r²SCAN predicts that orthorhombic Ti₅Co₆Ni (#71) has a lattice constant a of 3.992 Å, a lattice constant b of 6.217 Å, a lattice constant c of 11.90 Å, a density of 7.329 g/cm³, a mean distance to the nearest neighbour of 2.453 Å and a shortest distance from Co to its first shell of neighbours of 2.415 Å.